Computed values

DFT (PBEsol) gives Ba-doped SrTiO3 perovskite (3 Ba replacing Sr per 4 f.u.) (lowest arrangement found, (111) film clamped to the lattice of SrRuO3, space group Pm, pseudocubic axes a ≤ b ≤ c) (remark: not checked against measurements; for one orientation of the dopants; the cell is polar, so this may be a frozen ferroelectric's response; omits the quantum motion that keeps real SrTiO3 non-polar; includes local shifts around the defects) an ionic polarization calculated from formal charges of 17.6 μC cm⁻².
HSE06 hybrid DFT gives substitutional aluminum on the nitrogen site in an orthorhombic Hf0.5Zr0.5O2 capacitor with TiN(111) top and bottom electrodes (in the electrode's outer plane at interface 1, at a site bonded to 6 Ti, 6.3×10¹³ per cm²) (remark: one site in one model; the defect moves or rebonds away from this site; includes another atom's leaving its site; includes a wider rearrangement of the stack; the oxide holds a little charge at the Fermi level; includes a false magnetism of the electrode; only its sign was checked against measurements) a ΔΦ_B,n (> 0 when the effective work function increases) of -0.02 eV.
r²SCAN+rVV10 predicts that the band of the antisymmetric Ge-H stretch of GeH3 bonded to Ge (2 modes per cell) at the reacting site before the step GeH3* → GeH* + H2(g) (at two bonded surface atoms (Ge-GeH3 and Ge-H)) on otherwise H-terminated Ge(110) (1.4 nm² cell) (remark: not checked against measurements; this method's intensities are noisy on Si and Ge, and weak ones by twofold or more) has an out-of-plane IR intensity per cell of 0.8 km/mol.
HSE06 hybrid DFT gives interstitial H near the a-HfO2/a-InGaZnO4 interface (5.8 Å into the amorphous InGaZnO4 from interface 1, bonded to 1 O at charge +1, bonded to 1 Ga + 1 In + 1 Zn at charge -1, Fermi level at the VBM of amorphous InGaZnO4, against H2 molecules) (remark: one site in one model; not checked against measurements) a ΔH_f (q = +1) of -3.08 eV and a ΔH_f (q = -1) of 3.75 eV.
scalar-relativistic CCSD(T) gives a single gas-phase pair of neutral Zr and Xe atoms (lowest electronic state found, relative to the separate atoms) (remark: not checked against measurements) an interatomic potential at 0.35 Å of 8396.1 eV, an interatomic potential at 0.4 Å of 5764.2 eV, an interatomic potential at 0.45 Å of 4141.0 eV, an interatomic potential at 0.5 Å of 3085.4 eV, an interatomic potential at 0.6 Å of 1788.6 eV and an interatomic potential at 0.7 Å of 1049.5 eV.
transition-state theory on HSE06-D3(BJ)//r²SCAN+rVV10 (no better than guessing on published processes) gives the initial uptake of methylsilane with no inhibitor on unpassivated Ge(100) with a p(2×2) asymmetric-dimer structure compared to a-SiO2 with 4.1 OH sites per square nanometer (precursor at 10 Pa) (remark: r2SCAN+rVV10 missed its lab check on sticking probabilities; first steps on ideal surfaces, not a film's selectivity; one patch of a glass that a learned potential made; the limits are for a further step that takes 1 s or no time; the slab has a lower form; this approach missed its lab check on selectivity) a lower bound on log10 of the uptake rate on bare germanium relative to SiO2 at 500 °C of 5.4, a lower bound on log10 of the uptake rate on bare germanium relative to SiO2 at 600 °C of 3.5, an upper bound on log₁₀[r_uptake(bare Ge)/r_uptake(SiO2)] at T = 500 °C of 6.7 and an upper bound on log₁₀[r_uptake(bare Ge)/r_uptake(SiO2)] at T = 600 °C of 6.0.
r²SCAN on r²SCAN+rVV10 geometries gives reacted RuO4 (split into O2Ru (on Al and Ru) and 2 × O (on Al and Ru)) on bare RuAl(110) (coverage 1.00 per nm²) (remark: other products may be lower) a work function Φ of the adsorbate/substrate system of 5.53 eV.
ωB97M-V/SMD//B3LYP-D4 with no outer waters gives Cd(C2H4NO2)(H2O)4⁺ (aq) (octahedral, singlet, ligand bound by 1 amine N and 1 carboxyl O; ligand, in any protonation state: glycinate) a q_IAO(Cd) of 1.57 e, an intrinsic atomic orbital charge on the glycinate ligand of -0.80 e, an IAO charge per coordinated H2O (avg.) of 0.06 e and a charge of the most positive hydrogen atom in the intrinsic atomic orbital basis of 0.432 e.
r²SCAN+rVV10 gives the reaction O-H* + Ru(EtCp)(dmpd) → O-Ru(dmpd)* + EtCpH (Ru(EtCp)(dmpd) = (2,4-dimethylpentadienyl)(ethylcyclopentadienyl)ruthenium) on a-HfO2 (6.7 OH/nm²) (1.19 nm² cell) (remark: this method missed its lab check on barriers; crowded by its periodic images; one patch of a glass that a learned potential made) an E_a from the adsorbed state of 2.03 eV and an apparent activation energy relative to the separated reactants of 0.61 eV.
PBEsol + Boltzmann transport with a constant mean free path predicts that GaV2C in No. 194 (r2SCAN structure) (remark: not checked against measurements) has a transverse orbital magnetoresistance ratio averaged over three axes for field times mean free path of 100 T nm of 0.94 %, a transverse orbital magnetoresistance ratio averaged over three axes for field times mean free path of 1000 T nm of 25 %, an ordinary (orbital) longitudinal magnetoresistance averaged over three axes at a field–mean-free-path product of 100 T nm of 0.44 % and an ordinary (orbital) longitudinal magnetoresistance averaged over three axes at a field–mean-free-path product of 1000 T nm of 12 %.
r2SCAN meta-GGA predicts that cubic In2O3 (space group Ia-3) in which H replaces 2.08% of the O atoms (9.5×10²⁰ cm⁻³) (periodic array of neutral dopants, at the undoped r2SCAN lattice, no spin-orbit coupling) (remark: not checked against measurements) has a M_rms·V_cell for dopant scattering of electrons (q = 0.62 Å⁻¹, states 1.21 eV from E_c) of 170 eV Å³.
r2SCAN meta-GGA predicts that a Ga atom (bonded to 4 O; 3.94 Å from the defect) at interstitial H (charge -1; as a hydroxyl; nearest metals Zn at 2.5 Å, In at 2.6 Å, In at 2.6 Å, Zn at 2.9 Å and Ga at 3.0 Å) in In-Ga-Zn oxide (amorphous, 2:2:1 metal atomic ratio) (remark: not checked against measurements; a learned potential made the glass; metals trap two of the electrons, and in HSE06 such forms are almost never as stable as charge +1; includes a lasting rearrangement of the glass; without the cell's charged background, about 0.2 eV higher per unit of positive charge; with the core hole its sign may differ) has an initial-state Ga 1s core-level binding energy shift relative to the Ga average in the defect-free film of 0.00 eV and an initial-state Ga 1s core-level binding energy shift relative to the same atom in the defect-free structure of -0.10 eV.
transition-state theory with Eckart tunneling on PBE0-D3(BJ)//ωB97X-D3(BJ) gives the protolytic elimination of HF from SiF4 + HI to form SiF3I in the gas phase (remark: the same calculation in ωB97M-V missed its lab check on rates) a log₁₀ of the second-order rate constant (cm³ molecule⁻¹ s⁻¹) in the infinite-pressure limit at 100 °C of -35.4, a log₁₀ of the second-order rate constant (cm³ molecule⁻¹ s⁻¹) in the infinite-pressure limit at 200 °C of -30.5, a log₁₀ of the second-order rate constant (cm³ molecule⁻¹ s⁻¹) in the infinite-pressure limit at 300 °C of -27.3 and a log₁₀ of the second-order rate constant (cm³ molecule⁻¹ s⁻¹) in the infinite-pressure limit at 400 °C of -25.0.
HSE06 hybrid DFT gives interstitial Si in anatase TiO2 in I41/amd (in the lowest form on its migration path) (remark: not checked against measurements) a min eig(P_ij), elastic dipole tensor, q = +4, E_F − E_VBM = 0 (positive for expansion) of 16.3 eV, a middle of the three eigenvalues of the elastic dipole P, charge state q = +4, Fermi level pinned at the VBM, P > 0 for expansion of 19.6 eV and a largest principal elastic dipole component, q = +4, Fermi level referenced to and set at the VBM (positive sign for lattice dilation) of 19.9 eV.
HSE06 on r²SCAN+rVV10 geometries gives a CaTiO3-based perovskite alloy with 6 Y on the Ca sublattice and 6 Al on the Ti sublattice per 8 formula units (one quasi-random cell, stress-free, space group Pm) (remark: not checked against measurements) a computed energy band gap of 4.72 eV.
rev-vdW-DF2 predicts that the reaction Ir(MeCp)(chd)* + H* → Ir(chd)* + MeCpH* on Ir(211) (MeCpH: 1-methylcyclopentadiene, chd: 1,3-cyclohexadiene) (remark: this method puts whole depositions too far uphill) has a ΔE_r (each adsorbed species calculated separately) of -1.07 eV.
PBEsol on r²SCAN+rVV10 geometries gives Y in place of Hf at the 180° domain wall on (010) in polar orthorhombic (Pca21) HfO2 (with the tetragonal pattern kept and the polar layers in register, at -1% biaxial strain across the polar axis, charge -1, defect at (0, 0, 0) of the non-polar parent's cell, one defect per 53 Å² of wall) (remark: not checked against measurements; uncorrected for its images' field, which can attract the wall) an unsigned energy difference of the defect between the two domains of 0.000 eV.
r²SCAN ΔSCF on r²SCAN+rVV10 geometries predicts that an N atom (bonded to 2 C and Si, and to Si of the surface) of intact adsorbed SiMe3(NMe2) on clean β-Si3N4(0001) slab (coverage 0.67 per nm²) (remark: not checked against measurements; the surface is metastable, as it has a lower form; at best metastable, as a reacted form is lower) has a N 1s core-level shift relative to N bonded to 2 C and one Si in gas-phase SiMe3(NMe2) of 2.03 eV, an initial-state contribution to the N 1s core-level shift relative to N bonded to 2 C and Si in gas-phase SiMe3(NMe2) of 3.58 eV and a N 1s final-state shift relative to N bonded to 2 C and Si in gas-phase DMATMS of -1.55 eV.
r2SCAN meta-GGA predicts that an O atom (bonded to 1 Ga and 2 Zn; 2.99 Å from the defect) at an O vacancy holding one H (charge -1; as H on metal; the missing O was bonded to 1 Ga and 3 Zn; nearest metals Zn at 2.0 Å, Ga at 2.0 Å, In at 2.1 Å, Zn at 2.8 Å and Ga at 2.9 Å) in amorphous phase of InGaZnO4 (3 K/ps quench) (remark: not checked against measurements; a learned potential made the glass; metals trap two of the electrons, and in HSE06 such forms are almost never as stable as charge +1; without the cell's charged background, about 0.2 eV higher per unit of positive charge; with the core hole its sign may differ) has an initial-state O 1s core-level binding energy shift relative to the O average in the defect-free film of -0.32 eV and an initial-state O 1s core-level binding energy shift relative to the same atom in the defect-free structure of -0.26 eV.
HSE06 hybrid DFT predicts that O-site vacancy in amorphous quaternary In–Ga–Zn–O, In:Ga:Zn = 10:1:1 (mean over 9 sites with 4 In around the O site, Fermi level at the conduction band minimum, against ½O2) (remark: a learned potential made the glass; not checked against measurements) has a charged-state formation energy (q = +2) of 2.32 eV.
LC-ωPBE-D3(BJ)/SMD//B3LYP-D4 predicts that the aqueous oxidation of the Si-H bond of Si(OSiH3)(SiH3)2-H (a cluster model of silicon's native oxide) by peracetic acid (3 further explicit waters, etchant at 1 mol/L, multistep oxidation) (remark: this method missed its lab check; the change with temperature is unreliable) has a log10 of the Eyring rate constant per bond (s⁻¹) at 80 °C and 1 M etchant of -6.2.
PBEsol on HSE06 geometries gives carbon on a lattice site paired with a nitrogen interstitial defect (C_Si–N_i) in diamond cubic Si (charge 0, spin 1/2, about C1 symmetry, nucleus: Si with 4 Si at 2.32 to 2.41 Å, 2.37 Å from the atom with the most spin) a local spin population from Voronoi analysis of 0.041 electrons.
DFT-LDA predicts that Te-doped t-ZrO2 (P42/nmc, 3.12% Te on cation sites) (stress-free, one quasi-random Zr31TeO64 cell) (remark: the same calculation in r2SCAN+rVV10 missed its lab check) has a total energy difference with respect to the polar Pca2_1 polymorph of 18.8 meV per formula unit.
PBE0-D3(BJ)//ωB97X-D3(BJ) predicts that the gas-phase ion-pair formation e⁻ + HfCl2(OiPr) → HfCl2⁻ + OiPr⁺ (rearranged) + e⁻ (remark: not checked against measurements) has a minimum energy thermochemically required for the reaction at 0 K of 9.66 eV.